First-principles data

trigonal ZrSnSSe3 [P3m1, trigonal], Al at the Sn position (AlSn), sublattice concentration 1/4 by MACE-MPA-0+D3(BJ) (machine-learned potential) -> substitution energy -0.63 eV
trigonal MoWSe3Te [P3m1, trigonal], Bi at the Se position (BiSe) (site 4 of 6), sublattice concentration 1/18 by PBE+D3(BJ) -> substitution energy 2.26 eV
rhombohedral SrCaIr3O8 (strontium calcium iridium oxide) [R3m, rhombohedral], Cl at the O position (ClO) (site 3 of 4), sublattice concentration 1/16 by PBE (remark: doubtful: it includes the strain energy of another functional's geometry) -> substitution energy 1.97 eV
trigonal WNbS2Se2 [P3m1, trigonal], Sb at the S position (SbS) (next to 3 W), sublattice concentration 1/8 by PET-OMat-S (machine-learned potential) (remark: doubtful: it includes the strain energy of another functional's geometry) -> substitution energy 1.94 eV
orthorhombic TiMoP2 (titanium molybdenum phosphide) [Imm2, orthorhombic], As at the P position (AsP) (next to 4 Mo and 2 Ti), sublattice concentration 1/18 by PBEsol -> substitution energy 0.76 eV
tetragonal In [I4/mmm, tetragonal], Cd on a lattice site (CdIn), sublattice concentration 1/27 by LDA (remark: doubtful: it includes the strain energy of another functional's geometry) -> substitution energy 0.14 eV
Al6C3N2 [R-3m], Si substituting for N, 1 in 6 by PBE (remark: doubtful) -> substitution energy 5.07 eV
MnCoB4 [Pmm2], Ru substituting for Co, 1 in 4 by PBEsol -> substitution energy -0.15 eV
MoPt2Si3 [Pmc21], Al substituting for Si (next to 2 Mo, 4 Pt and 2 Si), 1 in 12 by PBE (remark: doubtful: it includes the strain energy of another functional's geometry) -> substitution energy -0.22 eV
Hf3Zr2Se10 [P-3m1], Te substituting for Se (site 1 of 5), 1 in 30 by PET-OMat-S+D3(BJ) (machine-learned potential) -> substitution energy 0.83 eV
rhombohedral SiC [R-3m, rhombohedral], P at the Si position (PSi), sublattice concentration 1/14 by r²SCAN+D3(BJ) (remark: doubtful: it includes the strain energy of another functional's geometry) -> substitution energy 0.92 eV
GeSi5N8 [Pm], S substituting for N (site 5 of 8), 1 in 16 by PBE -> substitution energy 4.37 eV